First-principles data

Crystal; Symmetry; System; Functional; Remark; ¹⁴N nuclear quadrupole coupling constant [MHz]; Voronoi spin population of the atom [electrons]
wurtzite aluminum nitride; P63mc, no. 186; Ti–Be defect pair (Ti_Al–Be_Al), charge +1, spin 1/2, about Cs symmetry, nucleus: N with 3 Al at 1.89 Å, with the most spin; r2SCAN on HSE06 geometries; -; 5.50; 0.731
wurtzite GaN; P63mc; N on Ga's site, charge -2, spin 1, about C1 symmetry, nucleus: N with 1 N at 1.27 Å and 1 Ga at 1.91 Å, part of the defect and with the most spin; r2SCAN on HSE06 geometries; "the state is in doubt; the ground state is unsure"; -0.68; 1.021